Computed values

| compound | functional | remark | thermodynamic energy threshold E_thr at 0 K [eV] |
|---|---|---|---|
| gas-phase dissociative electron attachment e⁻ + Zr(NH2)2(NMe2) → Zr(NH2)2⁻ + NMe2 | PBE0-D3(BJ)//ωB97X-D3(BJ) | not checked against measurements | 3.50 |